DFT results

Within LDA, Ca substituting for La ($\mathrm{Ca_{La}}$) in AlLaB$_{2}$O$_{6}$ (space group R-3, no. 148) (1/4 substitution) is found to have a net spin magnetic moment per cell of 1 μ_B and a maximum atom-resolved spin moment of 0.070 μ_B.
Pt substituting for Mg ($\mathrm{Pt_{Mg}}$) in zinc-blende magnesium selenide (1/27 substitution) was studied in PBEsol, where its net spin magnetic moment per cell equals 2 μ_B and its maximum atom-resolved spin moment equals 0.816 μ_B.
Within r2SCAN, K substituting for Ca ($\mathrm{K_{Ca}}$) in post-titanite CaGe$_{2}$O$_{5}$ (1/4 substitution) is found to have a net spin magnetic moment per cell of 1 μ_B and a maximum atom-resolved spin moment of 0.466 μ_B.
A neutral vacancy on the As sublattice ($\mathrm{V_{As}}$) (next to 1 Ga and 3 In) in Ga$_{3}$InN$_{2}$As$_{2}$ (space group P3m1, no. 156) (32 atoms per supercell) was studied in r2SCAN (remark: doubtful), where its net spin magnetic moment per cell equals 0.092 μ_B and its maximum atom-resolved spin moment equals 0.013 μ_B.
Se substituting for Br ($\mathrm{Se_{Br}}$) in actinium oxybromide (space group P4/nmm, no. 129) (25% Se substitution) was studied in optB86b-vdW, where its net spin magnetic moment per cell equals 1 μ_B and its maximum atom-resolved spin moment equals 0.400 μ_B.
Within r2SCAN+D3(BJ), As substituting for S ($\mathrm{As_{S}}$) (site 3 of 3) in AlLa$_{3}$MgS$_{7}$ (space group P6$_{3}$, no. 173) (1/14 substitution) is found to have a net spin magnetic moment per cell of 1 μ_B and a maximum atom-resolved spin moment of 0.384 μ_B.
Ga substituting for Si ($\mathrm{Ga_{Si}}$) in HP3-silicon(IV) sulfide (1/8 substitution) was studied in PBEsol (remark: doubtful: the moment doesn't fit the electron count, so bands are partly filled on this k-mesh), where its net spin magnetic moment per cell equals 0.630 μ_B and its maximum atom-resolved spin moment equals 0.047 μ_B.
Within PBEsol, a neutral vacancy on the In sublattice ($\mathrm{V_{In}}$) (site 1 of 2) in Al$_{3}$Ga$_{2}$In$_{2}$P$_{7}$ (space group R3m, no. 160) (42 atoms per supercell) (remark: doubtful: the moment doesn't fit the electron count, so bands are partly filled on this k-mesh) is found to have a net spin magnetic moment per cell of 0.778 μ_B and a maximum atom-resolved spin moment of 0.220 μ_B.
Mo substituting for Si ($\mathrm{Mo_{Si}}$) in epsilon-iron monosilicide (space group P2$_{1}$3, no. 198) (1/16 substitution) was studied in MS0, where its net spin magnetic moment per cell equals 14 μ_B and its maximum atom-resolved spin moment equals 1.460 μ_B.
Within AM05, Cd substituting for Ni ($\mathrm{Cd_{Ni}}$) in L12 FeNi$_{3}$ (space group Pm-3m, no. 221) (1/24 substitution) (remark: doubtful) is found to have a net spin magnetic moment per cell of 36.36 μ_B.
A neutral interstitial H atom ($\mathrm{H_{i}}$) in copper(I) chromite (space group C2/m, no. 12) (32 atoms per supercell) was studied in r2SCAN-L, where its net spin magnetic moment per cell equals 1 μ_B and its maximum atom-resolved spin moment equals 2.725 μ_B.
Nb substituting for Ir ($\mathrm{Nb_{Ir}}$) in IrSr$_{4}$O$_{6}$ (space group R-3c, no. 167) (1/4 substitution) was studied in PBEsol, where its net spin magnetic moment per cell equals 2 μ_B and its maximum atom-resolved spin moment equals 0.430 μ_B.